Simulation summary

With r2SCAN, we obtain for a Ga atom (bonded to 5 O; 3.79 Å from the defect) at an O vacancy (charge +2; the missing O was bonded to 2 In and 2 Zn; nearest metals In at 2.0 Å, Zn at 2.2 Å, Zn at 2.3 Å, Ga at 3.4 Å and Ga at 3.8 Å) in amorphous InGaZnO4 of low density (5.24 g/cm³) (remark: such values missed their lab check; a learned potential made the glass; includes a lasting rearrangement of the glass) a quadrupole coupling C_Q of ⁷¹Ga of -15.2 MHz and a field-gradient asymmetry η of 0.50.